{"compound": "FGe4H5Pd2Rh2Sr5", "space_group": "No. 119", "method": "r²SCAN", "net magnetic moment μ [μB/atom]": 0.0}
{"compound": "BeSe4Zn3", "space_group": "No. 215", "method": "B3LYP", "net magnetic moment μ [μB/atom]": 0.0}
{"compound": "AgLa2Si3", "space_group": "No. 187", "method": "LDA", "net magnetic moment μ [μB/atom]": 0.0}
{"compound": "ZrTiNb2O6N2", "space_group": "P-1", "method": "r²SCAN", "net magnetic moment μ [μB/atom]": 0.0}
{"compound": "TeSe", "space_group": "P3221", "method": "r2SCAN+D4", "net magnetic moment μ [μB/atom]": 0.0}
{"compound": "O9Ta2V4", "space_group": "No. 165", "method": "r2SCAN+U", "net magnetic moment μ [μB/atom]": 0.0}
{"compound": "S4Se6Si4Sn", "space_group": "No. 82", "method": "HSE06", "net magnetic moment μ [μB/atom]": 0.0}
{"compound": "Ga4SnO8", "space_group": "C2/m", "method": "HSE06", "net magnetic moment μ [μB/atom]": 0.0}